Calculated properties

| Formula | Symmetry | Functional | Result |
|---|---|---|---|
| Ti3Si2 (titanium silicide) | P4/mbm, No. 127 | r2SCAN+rVV10 | density 4.41 g/cm³; energy above competing phases 12 meV/atom; cohesive energy 5.69 eV/atom; states at Fermi level 0.74 per eV per atom |
| Ac2TlGe2 | P4/mbm | DFT (r2SCAN) | formation energy -0.8 eV/atom |